Computed values

Calculations on Sc5Ag4Cd (P4/mmm) with r²SCAN yield an average DOS within approximately ±0.2 eV of the Fermi level of 0.753 states/eV per atom.
With r²SCAN, we obtain for La2Cu2O5 (Pbam) a maximum first-shell bond length around copper of 1.947 Å.
Calculations on Zn2GeSiN4 (I-42m) with GGA-PBEsol yield a volume per atom of 11 Å^3/atom.
Calculations on Ga2Si2S7 (C2/m) with SevenNet-0 (machine-learned potential) yield a VRH shear modulus G of 18.51 GPa, a VRH-averaged elastic modulus E of 47.53 GPa, a Poisson's ratio (Hill) of 0.283, a polycrystalline P-wave velocity of 4.676 km s⁻¹, a shear sound speed (polycrystalline) of 2.570 km s⁻¹ and a Debye temperature from elastic constants of 301.6 K.
With GGA-PBEsol, we obtain for CuYS2 (P-4m2) a ΔEf of -1.2 eV atom⁻¹.
With GGA-PBEsol, we obtain for Pt3Ir2PdNi6 (Pmm2) a calculated bandgap of 0.0 eV.
With r²SCAN, we obtain for CrFe3Te4 (P-43m) an average DOS within approximately ±0.2 eV of the Fermi level of 1.002 states/eV per atom, a spin polarization near the Fermi level of -13.64 % and a largest atomic spin magnetic moment of 3.154 μB.
With SevenNet-l3i5 (machine-learned potential), we obtain for CaLaAg (I4mm) a VRH shear modulus G of 14.29 GPa, a VRH-averaged elastic modulus E of 37.21 GPa, a single-crystal elastic constant C11 of 51.45 GPa, a single-crystal elastic constant C12 of 20.70 GPa, a single-crystal elastic constant C13 of 22.03 GPa and a single-crystal elastic constant C33 of 49.60 GPa.